DFT results

Task: estimate the DFT-r2SCAN result for ZnTlLiS2 (I-4m2, #119).
Answer: electron density-of-states effective mass 0.35 mₑ, CB effective density of states at 300 K 5.2e+18 cm^-3, energy offset of the second conduction band from the first 1.85 eV, effective mass (holes) 0.59 mₑ, m*_DOS,h 0.54 mₑ and effective DOS Nv (T = 300 K) 9.9e+18 cm^-3

Task: estimate the DFT-r2SCAN result for Ag2MgScF7 (Imm2).
Answer: electron density-of-states effective mass 0.61 mₑ, CB effective density of states at 300 K 1.2e+19 cm^-3, energy offset of the second conduction band from the first 2.29 eV, effective mass (holes) 20 mₑ, m*_DOS,h 15 mₑ and effective DOS Nv (T = 300 K) 1.5e+21 cm^-3

Task: estimate the DFT-r2SCAN result for ZrRb2F6 (Cmcm, #63).
Answer: electron density-of-states effective mass 20 mₑ, CB effective density of states at 300 K 2.3e+21 cm^-3, energy offset of the second conduction band from the first 0.00 eV, effective mass (holes) 21 mₑ, m*_DOS,h 18 mₑ and effective DOS Nv (T = 300 K) 1.9e+21 cm^-3

Q: What does r²SCAN+rVV10 give for Ca3BaSe4 (P4/mmm, #123)?
A: The electron density-of-states effective mass is 0.62 mₑ, the CB effective density of states at 300 K is 1.2e+19 cm^-3, the energy offset of the second conduction band from the first is 0.00 eV, the effective mass (holes) is 0.64 mₑ, the m*_DOS,h is 1.4 mₑ and the effective DOS Nv (T = 300 K) is 4.1e+19 cm^-3.